Crystal; System; Theory; Remark; Result
elementary step H2* → 2H* on the Rh(211) surface; -; rev-vdW-DF2; it probably has a faster way to split; "stretched H–H distance of the dissociating bond in the transition state 1.06 Å; TS imaginary mode frequency with a frozen slab (absolute value) 427 1/cm; total net Bader charge of the adsorbed species in the TS geometry -0.06 e; ΔZPE‡ (forward) -0.06 eV"
the reaction H2* + O* → OH* + H* on Mo(111); -; rev-vdW-DF2; -; "stretched H–H distance of the dissociating bond in the transition state 0.98 Å; transition-state H–O distance for the bond being formed 1.30 Å; TS imaginary mode frequency with a frozen slab (absolute value) 1069 1/cm; total net Bader charge of the adsorbed species in the TS geometry -1.08 e; ΔZPE‡ (forward) -0.04 eV"
the reaction H2* → 2 H* on Ir(111) precovered with 5.8 CO per nm²; 1.03 nm² cell; rev-vdW-DF2; the saddle is mainly another motion than the bond's breaking; "stretched H–H distance of the dissociating bond in the transition state 0.77 Å; TS imaginary mode frequency with a frozen slab (absolute value) 309 1/cm; total net Bader charge of the adsorbed species in the TS geometry 0.02 e; ΔZPE‡ (forward) 0.00 eV"